DFT results

Within r2SCAN+D3(BJ), a neutral S vacancy (site 1 of 5) in Hf3ZrS5Te3 (Pm) (24-atom cell, from the pure elements) is found to have a defect formation energy of 4.7 eV.

Within MACE-MPA-0 (machine-learned potential), monoclinic Ga7SeN8 (Cm) (near pair) is found to have a pair interaction energy (negative = attractive) of -0.744 eV.

Within DFT-r2SCAN, the (0 1 0) facet of orthorhombic CoNiSi2 (Pmc2_1) (thickness t = 17.3 Å) is found to have a workfunction of 4.1 eV.

Within DFT-HSE06, Ge substituting for N (GeN) in cubic Cu3N (1-in-8 replacement) (remark: doubtful) is found to have a substitution energy E_sub of 2.4 eV.

Within DFT-PBEsol, the (1 0 1) facet of tetragonal MgZrN2 (I4_1/amd) (thickness t = 8.0 Å) is found to have an electron affinity χ of 2.8 eV.

orthorhombic V12SnGe3 (Pmmm) was studied in r2SCAN+D3(BJ), where its density of states within about 0.4 eV of the Fermi energy equals 1.144 states/eV per atom.

Within DFT-HSE06, the neutral Al vacancy (VAl) (next to 6 Al, 2 Pd and 6 Ru) in orthorhombic Ru3PdAl4 (Pmmm) (supercell size: 32 atoms) is found to have a density of states within about 0.4 eV of the Fermi energy of 0.405 states/eV per atom.

The (11-20) facet of rhombohedral Mg4RhPd2Au (R-3m) (thickness t = 6.7 Å) was studied in DFT-r2SCAN, where its surface energy σ equals 1.2 J m-2.

Within r2SCAN+rVV10, As substituting for S (AsS) in a sheet of SnSSe (1-in-12 replacement) is found to have a total spin magnetic moment of the cell of 1 μB and a maximum site-projected spin moment of 0.411 μB.

Within HSE06+D3(BJ), monoclinic ScAsS3 (P2_1/m) is found to have an electron band mass of 0.54 m_0.

Within DFT-PBEsol, a neutral Zn-on-Ni antisite defect (ZnNi) in rhombohedral SrCaNiZn (R3m) (28-atom cell, chemical potentials of the pure elements) is found to have a defect formation energy of 0.1 eV.

Within DFT-HSE06, Ga substituting for Mg in BaMgCu2 (R-3m) (1 in 8) is found to have a density of states within about 0.4 eV of the Fermi energy of 0.459 states/eV per atom.

rhombohedral CrGa4 (R-3m) was studied in rMS-RPBEl, where its density of states within about 0.4 eV of the Fermi energy equals 0.239 states/eV per atom.

The (10-10) facet of hexagonal ScCu3Ga2 (P6_3/mmc) (thickness t = 10.7 Å) was studied in DFT (LDA), where its density of states within about 0.2 eV of the Fermi energy equals 0.486 states/eV per atom.

The (10-11) surface of Ta6NbCo6 (R-3m) (8.4 Å film) was studied in HSEsol, where its calculated Eg equals 0.0 eV.

Within DFT-HSE06, the (110) surface of Hf5MoFe4 (P4/mmm) (8.8 Å film) is found to have a density of states within about 0.2 eV of the Fermi energy of 0.416 states/eV per atom, a spin polarisation in the vicinity of the Fermi level of -2.24 % and a maximum site-projected spin moment of 2.757 μB.